DFT results

Q: What does r2SCAN give for MoZnInF₆(112̄0) (P312) (slab thickness = 8.2 Å)?
A: The EA is 3.5 eV.

Q: What does r2SCAN give for NaO(010) (Immm) (slab thickness = 12.1 Å)?
A: The EA is 2.1 eV.

Q: What does HSE06 give for In₅AlAs₆(101̄0) (P31m) (slab thickness = 6.4 Å)?
A: The EA is 4.0 eV.

Q: What does r2SCAN give for orthorhombic inverse perovskite Sr₃SiO(001) (slab thickness = 14.1 Å)?
A: The EA is 1.5 eV.

Task: estimate the r2SCAN result for KGdS₂(112̄0) (R3̄m) (slab thickness = 8.1 Å).
Answer: EA 2.1 eV

Task: estimate the HISS result for a nanosheet of InSiTe₃ (C2/m) (1-layer slab).
Answer: EA 4.3 eV

Q: What does HSE12s+SOC give for Sr₂HfS₄(100) (Pbam) (slab thickness = 7.3 Å)?
A: The EA is 3.3 eV.

Q: What does optB86b-vdW give for zinc-blende ZnPo(110) (slab thickness = 6.7 Å)?
A: The EA is 4.0 eV.

Task: estimate the HSE06 result for BiGaO₃(001) (P2₁/c) (slab thickness = 11.3 Å).
Answer: EA 2.2 eV

Task: estimate the HISS result for ordered Mg₀.₂Zn₀.₈Se₀.₈Te₀.₂(010) (Cm) (slab thickness = 6.1 Å).
Answer: EA 3.2 eV

Q: What does HSE06 give for Sn₃GeSi₂(010) (Cm) (4.2 Å thick hydrogen-passivated film)?
A: The EA is 2.8 eV.

Q: What does PBEsol give for the (100) surface of InAl4P5 (I-4) (4.4 Å film)?
A: The EA is 4.9 eV.

Q: What does MS-PBEl give for the (010) surface of Cu2HgSiSSe3 (Cm) (8.0 Å film)?
A: The EA is 4.3 eV.

Q: What does WC give for MgBe₂P₂(112̄0) (P3̄m1) (slab thickness = 9.1 Å)?
A: The EA is 3.9 eV.

Q: What does r2SCAN give for Rb₂K₂OBr₂(100) (I4/mmm) (slab thickness = 10.3 Å)?
A: The EA is 1.2 eV.

Q: What does r2SCAN give for a (112̄0)-oriented film of Li₂TlAsI₆ (roughly 11 angstroms thick, using the ordered phase's crystallographic axes, outermost iodine atoms replaced by chlorine) (remark: doubtful: a label or description may not fit the structure that was computed)?
A: The EA is 4.3 eV.

Q: What does HSE06 give for InP(100) (P4₂/mnm) (slab thickness = 10.8 Å)?
A: The EA is 3.9 eV.
Experiment gives InP (F-43m) an electron affinity of 4.3 eV ((100) face, cleaned and annealed surface, UV photoemission).

Q: What does PBEsol give for YScInN₃(100) (P4/nmm) (slab thickness = 9.9 Å)?
A: The EA is 3.4 eV.

Q: What does r2SCAN give for CuNiO₂(100) (C2/m) (slab thickness = 4.8 Å) (remark: doubtful)?
A: The EA is 4.5 eV.

Q: What does optB88-vdW give for the (100) surface of AgAlS2 (Pna21) (13.2 Å film)?
A: The EA is 4.2 eV.

Q: What does HSE06 give for KInSe(001) (Cmcm) (slab thickness = 13.0 Å)?
A: The EA is 2.8 eV.

Q: What does PBEsol+D3 give for Cs₂SiH₆(112̄0) (P3̄m1) (slab thickness = 5.7 Å)?
A: The EA is 1.3 eV.

Q: What does SOGGA give for the (110) surface of SrV3O8 (C2/m) (14.0 Å film)?
A: The EA is 4.6 eV.

Q: What does r2SCAN give for the (010) surface of Ca5S4Se (C2/m) (4.0 Å film)?
A: The EA is 1.8 eV.